DFT results

[evGW0] alluaudite-type Na3In2(PO4)3: calculated electronic band gap = 7.14 eV